Relaxed structures from a DFT study of the ligand transfer Cl* + HCOOH → HCOO* + HCl, which hands HCOO to a top Co atom (originally bonded to 5 Cl) on CoCl2(10-14)

They can include metastable forms and reference structures, such as a clean host or a free molecule. Learned potentials proposed many of the starting structures, and made any amorphous part.

A slab (CCl48Co24H2O2, net moment 72 μB), relaxed in r2SCAN+rVV10 with the first 18 atoms held:
77
Lattice="12.6963 0 0 4.9352 11.6979 0 0 0 25" pbc="T T F"
Cl 12.586 0.162 6.004
Cl 2.826 2.115 6
Cl 5.766 4.064 6.002
Cl 8.706 6.013 6.003
Cl 11.646 7.96 6.004
Cl 14.584 9.909 6.005
Cl 7.898 0.851 6.411
Cl 10.836 2.801 6.411
Cl 13.774 4.753 6.413
Cl 4.016 6.702 6.414
Cl 6.955 8.65 6.414
Cl 9.894 10.598 6.411
Co 10.335 0.365 6.519
Co 13.272 2.317 6.518
Co 3.514 4.268 6.518
Co 6.454 6.216 6.52
Co 9.395 8.165 6.52
Co 12.332 10.114 6.519
Co 7.792 1.009 8.819
Co 10.73 2.968 8.826
Co 13.665 4.916 8.838
Co 3.905 6.863 8.826
Co 6.856 8.805 8.822
Co 9.792 10.755 8.822
Cl 10.196 0.58 8.853
Cl 5.41 1.409 8.87
Cl 13.132 2.534 8.856
Cl 8.348 3.36 8.871
Cl 3.37 4.481 8.856
Cl 11.29 5.321 8.902
Cl 6.311 6.425 8.854
Cl 14.214 7.262 8.902
Cl 9.261 8.373 8.857
Cl 4.473 9.21 8.872
Cl 12.193 10.32 8.856
Cl 7.41 11.158 8.872
Cl 7.726 1.101 11.263
Co 5.345 1.501 11.316
Cl 2.944 1.937 11.293
Cl 10.663 3.046 11.27
Co 8.279 3.449 11.316
Cl 5.87 3.879 11.291
Cl 13.608 5.009 11.298
Cl 8.805 5.823 11.287
Cl 3.855 6.955 11.271
Cl 6.799 8.902 11.265
Co 4.423 9.302 11.314
Cl 14.722 9.745 11.281
Cl 9.728 10.853 11.265
Co 7.352 11.253 11.316
Cl 4.953 11.69 11.293
Co 11.215 5.403 11.356
Co 14.163 7.363 11.354
Cl 11.771 7.765 11.449
Co 12.587 0.196 13.631
Co 2.808 2.15 13.627
Co 5.74 4.094 13.627
Co 8.668 6.055 13.617
Co 14.587 9.962 13.604
Cl 5.237 1.653 13.739
Cl 8.156 3.593 13.729
Cl 4.337 9.471 13.726
Cl 7.256 11.411 13.737
Cl 11.06 5.483 13.767
Cl 14.149 7.561 13.779
Co 11.674 7.886 13.884
Cl 12.293 10.241 13.959
Cl 9.319 8.215 14.069
Cl 10.335 0.393 14.174
Cl 13.258 2.348 14.154
Cl 3.492 4.298 14.154
Cl 6.422 6.241 14.159
O 11.779 7.662 15.936
H 11.633 10.024 15.927
C 11.593 8.404 16.888
O 11.479 9.703 16.852
H 11.503 8.007 17.904
